First-principles data

Formula  Space group  Case  Functional  Average DOS within approximately ±0.2 eV of the Fermi level [states/eV per atom]
Ti2PtCuAl2  P-6m2  (11-20) surface, 6.5 Å film  r²SCAN+SOC  0.948